compound; symmetry; case; theory; remark; result
BaO3; Aea2; at 7.5 GPa; HSE; -; calculated energy band gap 4.95 eV
CaZn2SiGe; Cmcm; -; r2SCAN+SOC; -; cell volume per atom 18.5 A^3/atom
InGa5PAs5; P3m1; -; GGA-PBEsol; -; cell volume per atom 23.1 A^3/atom
RhCu4; I4/mmm; -; PET-MAD-S 1.6 (machine-learned potential); -; cell volume per atom 12.0 A^3/atom
PbBiO2F; P21/m; [001] axis strained uniaxially by -1.5%; r²SCAN; -; static relative permittivity 26.8
Au3AgZn4; R-3m; at 20 GPa; HSE; -; calculated energy band gap 0.00 eV
ordered AuIn0.5Al0.5SSe; P1; -; HSE; -; lowest Γ-point phonon frequency excluding acoustic modes (imaginary reported as negative) 44.01 1/cm
NaNiTiS4; Cm; at 2.5 GPa; GGA-PBEsol; -; calculated energy band gap 0.00 eV
HgCd2SSe2; P3m1; -; r²SCAN; without LO-TO splitting; ω_max(Γ) 264 1/cm
TiNi2B2; I4/mmm; -; HSE; -; average DOS within approximately ±0.2 eV of the Fermi level 0.391 states/eV per atom
AlSiTe3; C2/m; -; r2SCAN+rVV10; -; lowest Γ-point phonon frequency excluding acoustic modes (imaginary reported as negative) 67.68 1/cm
CrB-type YCo; -; -; optB88-vdW+SOC; -; average DOS within approximately ±0.2 eV of the Fermi level 1.081 states/eV per atom